Compound	Space group	Case	Method	Remark	top zone-centre optical mode [cm-1]
CaPtSn	P4/nmm	-	DFT-PBEsol	without LO-TO splitting	197
chalcopyrite BeSiAs2	I-42d	-	DFT (r2SCAN)	without LO-TO splitting	555
ZnHgSeTe	P3m1, trigonal	-3% biaxial strain parallel to (001)	DFT (r2SCAN)	without LO-TO splitting	219
La2Ir2Cu intermetallic	Immm, orthorhombic	-	PET-OMat-S (machine-learned potential)	without LO-TO splitting	201